Relaxed structures from a DFT study of a neutral In atom on Ga's site in clean GaSb(110)

They can include metastable forms and reference structures, such as a clean host or a free molecule. Learned potentials proposed many of the starting structures, and made any amorphous part.

A slab (Ga53H12InSb54), relaxed in r2SCAN+rVV10 with the first 24 atoms held:
120
Lattice="12.9505 0 0 0 12.2098 0 0 0 32.5" pbc="T T F"
H 2.158 3.586 6
H 6.475 3.586 6
H 10.792 3.586 6
H 2.158 9.691 6
H 6.475 9.691 6
H 10.792 9.691 6
H 0 0.906 6.122
H 4.317 0.906 6.122
H 8.634 0.906 6.122
H 0 7.011 6.122
H 4.317 7.011 6.122
H 8.634 7.011 6.122
Ga 0 0 7.404
Ga 4.317 0 7.404
Ga 8.634 0 7.404
Sb 2.158 4.579 7.404
Sb 6.475 4.579 7.404
Sb 10.792 4.579 7.404
Ga 0 6.105 7.404
Ga 4.317 6.105 7.404
Ga 8.634 6.105 7.404
Sb 2.158 10.684 7.404
Sb 6.475 10.684 7.404
Sb 10.792 10.684 7.404
Ga 2.158 2.966 9.508
Ga 6.475 2.965 9.508
Ga 10.792 2.965 9.507
Ga 2.159 9.07 9.507
Ga 6.475 9.07 9.507
Ga 10.792 9.069 9.507
Sb 0 1.441 9.583
Sb 4.317 1.441 9.584
Sb 8.634 1.441 9.583
Sb 0 7.545 9.584
Sb 4.317 7.545 9.583
Sb 8.633 7.545 9.584
Sb 2.158 4.484 11.684
Sb 6.475 4.484 11.684
Sb 10.792 4.485 11.681
Ga 0 6.01 11.723
Ga 4.317 6.01 11.721
Ga 8.633 6.01 11.723
Sb 2.159 10.59 11.681
Sb 6.475 10.59 11.681
Sb 10.792 10.588 11.682
Ga 0 12.114 11.721
Ga 4.317 12.115 11.723
Ga 8.634 12.114 11.721
Ga 10.792 2.962 13.848
Ga 2.159 9.067 13.848
Ga 6.475 9.067 13.848
Sb -0.001 1.434 13.866
Sb 4.317 1.434 13.87
Sb 8.634 1.435 13.865
Ga 2.158 2.96 13.852
Ga 6.475 2.96 13.852
Sb 0.001 7.54 13.869
Sb 4.317 7.54 13.865
Sb 8.633 7.541 13.869
Ga 10.792 9.067 13.85
Sb 2.159 4.479 16.023
Sb 6.475 4.479 16.023
Sb 10.792 4.486 16.014
Ga 0.003 6.007 16.016
Ga 4.317 6.005 16.01
Ga 8.63 6.007 16.016
Sb 2.158 10.588 16.017
Sb 6.475 10.588 16.017
Sb 10.792 10.588 16.019
Ga 0 12.114 16.015
Ga 4.317 12.114 16.02
Ga 8.633 12.114 16.014
Sb 4.317 1.437 18.171
Sb 8.637 1.44 18.16
Sb 12.947 1.44 18.16
Ga 2.159 2.965 18.201
Ga 6.474 2.964 18.201
Ga 10.792 2.969 18.183
Sb 0.003 7.537 18.166
Sb 4.317 7.537 18.157
Sb 8.63 7.537 18.166
Ga 2.16 9.066 18.186
Ga 6.473 9.066 18.186
Ga 10.792 9.057 18.182
Ga 0.001 6.008 20.315
Ga 4.317 6.018 20.311
Ga 8.634 6.008 20.315
Ga 4.317 12.121 20.322
Ga 8.647 12.106 20.294
Ga 12.937 12.106 20.294
Sb 2.16 4.477 20.381
Sb 6.474 4.477 20.381
Sb 10.792 4.475 20.362
Sb 2.153 10.59 20.353
Sb 6.481 10.59 20.353
Sb 10.792 10.559 20.359
Sb 8.643 1.44 22.448
Sb 12.94 1.44 22.448
Sb 4.317 7.613 22.429
Sb 4.317 1.469 22.478
Sb 0.007 7.553 22.476
Sb 8.626 7.553 22.476
Ga 2.136 2.989 22.601
Ga 6.497 2.989 22.602
Ga 10.792 2.992 22.58
Ga 2.148 9.125 22.576
Ga 6.485 9.125 22.576
Ga 10.792 9.089 22.592
Ga 8.655 5.553 24.165
Ga 12.929 5.553 24.165
Ga 4.317 11.675 24.16
Ga 8.639 11.669 24.157
Ga 12.946 11.669 24.157
In 4.318 5.534 24.278
Sb 10.792 4.267 24.929
Sb 2.157 10.391 24.928
Sb 6.477 10.391 24.928
Sb 10.792 10.38 24.933
Sb 2.013 4.154 25.003
Sb 6.622 4.153 25.004

A slab (Ga53H12InSb54), relaxed in r2SCAN+rVV10 with the first 24 atoms held:
120
Lattice="12.9505 0 0 0 12.2098 0 0 0 32.5" pbc="T T F"
H 2.158 3.586 6
H 6.475 3.586 6
H 10.792 3.586 6
H 2.158 9.691 6
H 6.475 9.691 6
H 10.792 9.691 6
H 0 0.906 6.122
H 4.317 0.906 6.122
H 8.634 0.906 6.122
H 0 7.011 6.122
H 4.317 7.011 6.122
H 8.634 7.011 6.122
Ga 0 0 7.404
Ga 4.317 0 7.404
Ga 8.634 0 7.404
Sb 2.158 4.579 7.404
Sb 6.475 4.579 7.404
Sb 10.792 4.579 7.404
Ga 0 6.105 7.404
Ga 4.317 6.105 7.404
Ga 8.634 6.105 7.404
Sb 2.158 10.684 7.404
Sb 6.475 10.684 7.404
Sb 10.792 10.684 7.404
Ga 2.158 2.964 9.506
Ga 6.475 2.965 9.507
Ga 10.792 2.965 9.507
Ga 2.158 9.071 9.507
Ga 6.475 9.07 9.507
Ga 10.792 9.07 9.507
Sb 0 1.44 9.585
Sb 4.317 1.44 9.585
Sb 8.634 1.441 9.584
Sb 0 7.546 9.583
Sb 4.317 7.546 9.583
Sb 8.634 7.545 9.583
Sb 2.158 4.485 11.68
Sb 6.474 4.485 11.682
Sb 10.793 4.485 11.682
Ga 0 6.011 11.721
Ga 4.316 6.011 11.721
Ga 8.634 6.01 11.723
Sb 2.158 10.589 11.683
Sb 6.476 10.589 11.682
Sb 10.792 10.589 11.682
Ga 0 12.114 11.725
Ga 4.317 12.114 11.725
Ga 8.634 12.115 11.723
Ga 2.158 2.961 13.846
Ga 6.473 2.962 13.849
Ga 10.794 2.962 13.849
Ga 6.475 9.067 13.85
Ga 10.792 9.067 13.85
Sb 0 1.434 13.871
Sb 4.316 1.434 13.871
Sb 8.634 1.44 13.866
Sb 0 7.54 13.867
Sb 4.317 7.54 13.867
Sb 8.634 7.539 13.868
Ga 2.158 9.066 13.851
Sb 2.158 4.481 16.014
Sb 6.474 4.479 16.02
Sb 10.793 4.479 16.02
Ga 0 6.008 16.015
Ga 4.317 6.007 16.014
Ga 8.634 6.002 16.013
Sb 2.158 10.588 16.02
Sb 6.479 10.593 16.015
Sb 10.788 10.593 16.015
Ga 0.001 12.114 16.023
Ga 4.316 12.114 16.023
Ga 8.633 12.12 16.014
Sb 0.001 1.434 18.176
Sb 4.316 1.434 18.176
Sb 8.634 1.431 18.171
Ga 2.158 2.963 18.186
Ga 6.475 2.958 18.192
Ga 10.791 2.958 18.192
Sb 8.633 7.528 18.163
Sb 4.325 7.553 18.153
Sb 12.941 7.553 18.153
Ga 2.158 9.07 18.192
Ga 6.486 9.068 18.18
Ga 10.781 9.068 18.18
Sb 2.158 4.528 20.319
Ga 4.332 6.023 20.292
Ga 8.634 5.991 20.308
Ga 12.935 6.023 20.292
Ga 4.323 12.102 20.318
Ga 8.634 12.109 20.319
Ga 12.944 12.102 20.318
Sb 6.472 4.461 20.371
Sb 10.796 4.461 20.371
Sb 2.158 10.578 20.372
Sb 6.48 10.568 20.362
Sb 10.787 10.568 20.362
Sb 4.403 1.385 22.51
Sb 8.633 1.438 22.485
Sb 12.864 1.385 22.51
Sb 8.634 7.543 22.459
Sb -0.001 7.553 22.459
Sb 4.318 7.553 22.459
Ga 6.498 2.991 22.602
Ga 10.769 2.99 22.602
Ga 2.158 9.091 22.586
Ga 6.48 9.087 22.583
Ga 10.788 9.087 22.583
In 2.158 3.044 22.726
Ga -0.001 5.619 24.225
Ga 4.319 5.619 24.225
Ga 8.634 5.558 24.164
Ga 4.345 11.602 24.197
Ga 8.633 11.643 24.176
Ga 12.923 11.601 24.197
Sb 6.472 4.28 24.942
Sb 10.796 4.28 24.941
Sb 2.159 10.346 24.945
Sb 6.501 10.319 24.955
Sb 10.766 10.319 24.955
Sb 2.159 4.476 25.181

A slab (Ga53H12InSb54), relaxed in r2SCAN+rVV10 with the first 24 atoms held:
120
Lattice="12.9505 0 0 0 12.2098 0 0 0 32.5" pbc="T T F"
H 2.158 3.586 6
H 6.475 3.586 6
H 10.792 3.586 6
H 2.158 9.691 6
H 6.475 9.691 6
H 10.792 9.691 6
H 0 0.906 6.122
H 4.317 0.906 6.122
H 8.634 0.906 6.122
H 0 7.011 6.122
H 4.317 7.011 6.122
H 8.634 7.011 6.122
Ga 0 0 7.404
Ga 4.317 0 7.404
Ga 8.634 0 7.404
Sb 2.158 4.579 7.404
Sb 6.475 4.579 7.404
Sb 10.792 4.579 7.404
Ga 0 6.105 7.404
Ga 4.317 6.105 7.404
Ga 8.634 6.105 7.404
Sb 2.158 10.684 7.404
Sb 6.475 10.684 7.404
Sb 10.792 10.684 7.404
Ga 2.158 2.964 9.507
Ga 6.475 2.964 9.507
Ga 10.792 2.965 9.507
Ga 2.158 9.072 9.508
Ga 6.476 9.072 9.508
Ga 10.792 9.07 9.508
Sb 0 1.44 9.584
Sb 4.317 1.439 9.585
Sb 8.634 1.44 9.583
Sb 0.001 7.546 9.584
Sb 4.317 7.548 9.579
Sb 8.633 7.546 9.584
Sb 2.159 4.482 11.683
Sb 6.474 4.482 11.682
Sb 10.792 4.49 11.679
Ga 0.003 6.01 11.722
Ga 4.317 6.009 11.713
Ga 8.63 6.01 11.722
Sb 2.158 10.589 11.685
Sb 6.476 10.589 11.685
Sb 10.792 10.587 11.684
Ga -0.001 12.115 11.724
Ga 4.317 12.115 11.726
Ga 8.635 12.115 11.724
Ga 10.792 2.971 13.846
Ga 10.792 9.055 13.846
Sb 4.317 1.436 13.871
Sb 8.638 1.441 13.865
Sb 12.946 1.441 13.865
Ga 2.159 2.963 13.854
Ga 6.475 2.963 13.854
Sb 0.003 7.534 13.87
Sb 4.317 7.537 13.855
Sb 8.631 7.534 13.87
Ga 2.158 9.065 13.853
Ga 6.476 9.065 13.853
Sb 2.159 4.479 16.028
Sb 6.475 4.479 16.028
Sb 10.792 4.48 16.023
Ga 0.001 6.005 16.023
Ga 4.317 6.009 16.002
Ga 8.633 6.005 16.023
Sb 2.147 10.603 16.011
Sb 6.487 10.603 16.011
Sb 10.792 10.568 16.015
Ga 4.317 12.115 16.021
Ga 8.651 12.111 16.004
Ga 12.934 12.111 16.004
Sb 4.317 7.611 18.09
Sb 4.317 1.429 18.177
Sb 8.648 1.411 18.162
Sb 12.936 1.411 18.162
Ga 2.141 2.933 18.184
Ga 6.493 2.933 18.183
Ga 10.792 2.959 18.195
Sb 0.004 7.534 18.174
Sb 8.629 7.534 18.174
Ga 2.141 9.092 18.183
Ga 6.492 9.093 18.183
Ga 10.792 9.055 18.195
Ga 8.648 6.006 20.326
Ga 12.936 6.006 20.326
Ga 4.317 12.108 20.326
Ga 8.638 12.1 20.321
Ga 12.946 12.1 20.32
Sb 2.06 4.388 20.385
Sb 6.574 4.387 20.385
Sb 10.792 4.474 20.372
In 4.317 6.017 20.368
Sb 2.159 10.574 20.384
Sb 6.475 10.573 20.384
Sb 10.792 10.562 20.374
Sb 8.657 1.42 22.491
Sb 12.927 1.42 22.491
Sb 4.317 1.452 22.481
Sb 0.005 7.557 22.487
Sb 8.628 7.557 22.487
Ga 2.13 2.952 22.619
Ga 6.503 2.951 22.619
Ga 10.792 2.992 22.589
Sb 4.316 7.646 22.649
Ga 2.133 9.141 22.642
Ga 6.501 9.141 22.642
Ga 10.792 9.091 22.601
Ga 0.001 5.555 24.174
Ga 4.317 5.559 24.211
Ga 8.634 5.556 24.174
Ga 4.317 11.685 24.196
Ga 8.659 11.662 24.207
Ga 12.926 11.662 24.207
Sb 2.152 4.262 24.944
Sb 6.482 4.263 24.942
Sb 10.793 4.269 24.936
Sb 10.792 10.338 24.967
Sb 2.147 10.42 24.987
Sb 6.487 10.421 24.987

A slab (Ga53H12InSb54), relaxed in r2SCAN+rVV10 with the first 24 atoms held:
120
Lattice="12.9505 0 0 0 12.2098 0 0 0 32.5" pbc="T T F"
H 2.158 3.586 6
H 6.475 3.586 6
H 10.792 3.586 6
H 2.158 9.691 6
H 6.475 9.691 6
H 10.792 9.691 6
H 0 0.906 6.122
H 4.317 0.906 6.122
H 8.634 0.906 6.122
H 0 7.011 6.122
H 4.317 7.011 6.122
H 8.634 7.011 6.122
Ga 0 0 7.404
Ga 4.317 0 7.404
Ga 8.634 0 7.404
Sb 2.158 4.579 7.404
Sb 6.475 4.579 7.404
Sb 10.792 4.579 7.404
Ga 0 6.105 7.404
Ga 4.317 6.105 7.404
Ga 8.634 6.105 7.404
Sb 2.158 10.684 7.404
Sb 6.475 10.684 7.404
Sb 10.792 10.684 7.404
Ga 2.158 2.961 9.497
Ga 6.473 2.964 9.507
Ga 10.795 2.964 9.507
Ga 2.159 9.07 9.509
Ga 6.476 9.071 9.508
Ga 10.791 9.07 9.508
Sb 0 1.438 9.585
Sb 4.317 1.438 9.585
Sb 8.634 1.445 9.581
Sb -0.001 7.546 9.584
Sb 4.318 7.546 9.584
Sb 8.634 7.543 9.586
Sb 2.158 4.484 11.663
Sb 6.472 4.479 11.685
Sb 10.795 4.479 11.685
Ga -0.001 6.01 11.725
Ga 4.318 6.01 11.725
Ga 8.634 5.998 11.719
Sb 2.158 10.591 11.686
Sb 6.481 10.595 11.68
Sb 10.786 10.595 11.68
Ga -0.001 12.115 11.728
Ga 4.318 12.116 11.728
Ga 8.634 12.125 11.721
Ga 2.158 2.961 13.823
Ga 6.494 9.063 13.838
Ga 10.774 9.063 13.838
Sb -0.001 1.432 13.878
Sb 4.317 1.432 13.878
Sb 8.634 1.432 13.876
Ga 6.476 2.96 13.857
Ga 10.792 2.96 13.857
Sb 8.634 7.518 13.867
Sb 4.329 7.556 13.86
Sb 12.938 7.556 13.86
Ga 2.158 9.068 13.855
Sb 2.158 4.554 15.926
Sb 6.472 4.477 16.029
Sb 10.796 4.477 16.029
Ga 4.335 6.034 16.01
Ga 8.634 6.001 16.031
Ga 12.933 6.035 16.01
Sb 2.158 10.582 16.029
Sb 6.491 10.561 16.017
Sb 10.777 10.561 16.017
Ga 4.337 12.081 16.009
Ga 8.634 12.11 16.027
Ga 12.931 12.081 16.01
Sb 4.417 1.348 18.183
Sb 12.85 1.348 18.183
Sb 8.634 1.428 18.181
In 2.159 2.963 18.215
Ga 6.493 2.959 18.205
Ga 10.774 2.959 18.205
Sb 0.001 7.536 18.185
Sb 4.315 7.536 18.185
Sb 8.633 7.531 18.184
Ga 2.158 9.065 18.204
Ga 6.476 9.061 18.208
Ga 10.791 9.061 18.208
Ga 8.634 6.004 20.336
Ga 8.634 12.106 20.332
Sb 6.472 4.473 20.382
Sb 10.796 4.473 20.382
Ga 4.334 6.038 20.36
Ga 12.934 6.038 20.36
Sb 2.159 10.57 20.385
Sb 6.49 10.551 20.404
Sb 10.778 10.551 20.404
Ga 4.335 12.081 20.355
Ga 12.933 12.081 20.355
Sb 2.159 4.551 20.502
Sb 0.003 1.46 22.488
Sb 4.314 1.46 22.488
Sb 8.634 1.458 22.48
Sb 8.634 7.536 22.512
Sb 4.33 7.574 22.521
Sb 12.937 7.574 22.521
Ga 6.474 2.997 22.603
Ga 10.793 2.996 22.602
Ga 2.158 9.102 22.615
Ga 6.495 9.098 22.638
Ga 10.772 9.098 22.638
Ga 2.158 3.007 22.665
Ga 8.634 5.537 24.198
Ga 0.002 5.562 24.202
Ga 4.316 5.562 24.202
Ga 4.319 11.676 24.184
Ga 8.634 11.688 24.19
Ga 12.949 11.675 24.184
Sb 2.159 4.292 25.009
Sb 6.47 4.259 24.958
Sb 10.798 4.259 24.957
Sb 2.159 10.394 24.955
Sb 6.482 10.404 24.968
Sb 10.786 10.403 24.968

A slab (Ga53H12InSb54), relaxed in r2SCAN+rVV10 with the first 24 atoms held:
120
Lattice="12.9505 0 0 0 12.2098 0 0 0 32.5" pbc="T T F"
H 2.158 3.586 6
H 6.475 3.586 6
H 10.792 3.586 6
H 2.158 9.691 6
H 6.475 9.691 6
H 10.792 9.691 6
H 0 0.906 6.122
H 4.317 0.906 6.122
H 8.634 0.906 6.122
H 0 7.011 6.122
H 4.317 7.011 6.122
H 8.634 7.011 6.122
Ga 0 0 7.404
Ga 4.317 0 7.404
Ga 8.634 0 7.404
Sb 2.158 4.579 7.404
Sb 6.475 4.579 7.404
Sb 10.792 4.579 7.404
Ga 0 6.105 7.404
Ga 4.317 6.105 7.404
Ga 8.634 6.105 7.404
Sb 2.158 10.684 7.404
Sb 6.475 10.684 7.404
Sb 10.792 10.684 7.404
Ga 2.158 2.958 9.49
Ga 6.476 2.964 9.511
Ga 10.791 2.964 9.511
Ga 2.158 9.072 9.511
Ga 6.49 9.067 9.5
Ga 10.777 9.067 9.5
Sb 4.319 1.436 9.591
Sb 8.634 1.437 9.589
Sb 12.948 1.436 9.591
Sb 8.634 7.529 9.587
Sb 4.329 7.561 9.575
Sb 12.939 7.561 9.575
Sb 2.158 4.557 11.592
Sb 6.472 4.478 11.693
Sb 10.795 4.478 11.693
Ga 4.334 6.035 11.715
Ga 8.634 6 11.736
Ga 12.933 6.035 11.714
Sb 2.158 10.584 11.693
Sb 6.491 10.566 11.684
Sb 10.777 10.566 11.684
Ga 4.337 12.085 11.716
Ga 8.634 12.114 11.734
Ga 12.931 12.084 11.716
Sb 4.416 1.349 13.887
Sb 12.851 1.349 13.887
Sb 8.634 1.429 13.886
In 2.158 2.963 13.874
Ga 6.493 2.958 13.867
Ga 10.774 2.958 13.867
Sb 0.001 7.535 13.885
Sb 4.316 7.535 13.886
Sb 8.634 7.527 13.886
Ga 2.158 9.064 13.865
Ga 6.478 9.058 13.868
Ga 10.79 9.058 13.868
Sb 6.472 4.477 16.04
Sb 10.796 4.477 16.04
Ga 8.634 6 16.041
Sb 2.158 10.58 16.039
Ga 8.634 12.109 16.041
Ga 4.335 6.036 16.062
Ga 12.932 6.036 16.062
Sb 6.491 10.56 16.055
Sb 10.776 10.56 16.056
Ga 4.337 12.079 16.059
Ga 12.931 12.08 16.06
Sb 2.159 4.557 16.156
Sb -0.001 1.432 18.191
Sb 4.317 1.432 18.191
Sb 8.634 1.432 18.191
Ga 6.475 2.96 18.215
Ga 10.792 2.96 18.215
Sb 8.633 7.518 18.204
Sb 4.329 7.556 18.212
Sb 12.938 7.556 18.212
Ga 2.158 9.068 18.217
Ga 6.493 9.063 18.238
Ga 10.774 9.063 18.238
Ga 2.158 2.96 18.258
Ga 0 6.006 20.348
Ga 4.317 6.006 20.348
Ga 0 12.116 20.344
Ga 4.317 12.116 20.344
Ga 8.634 12.124 20.35
Sb 2.159 4.471 20.427
Sb 6.472 4.467 20.395
Sb 10.795 4.467 20.395
Ga 8.634 5.994 20.351
Sb 2.159 10.582 20.392
Sb 6.48 10.587 20.401
Sb 10.787 10.587 20.401
Sb 0.002 1.454 22.506
Sb 4.315 1.454 22.506
Sb 8.634 1.461 22.506
Sb 4.318 7.561 22.502
Sb 8.634 7.56 22.499
Sb 12.949 7.561 22.502
Ga 2.158 2.998 22.646
Ga 6.472 2.997 22.62
Ga 10.796 2.996 22.62
Ga 2.158 9.102 22.612
Ga 6.477 9.103 22.618
Ga 10.79 9.103 22.618
Ga 0.002 5.568 24.198
Ga 4.316 5.567 24.199
Ga 8.634 5.565 24.192
Ga 0 11.663 24.193
Ga 4.318 11.663 24.193
Ga 8.634 11.669 24.193
Sb 2.159 4.289 24.985
Sb 6.475 4.281 24.963
Sb 10.793 4.281 24.963
Sb 2.159 10.378 24.96
Sb 6.477 10.382 24.964
Sb 10.79 10.382 24.965
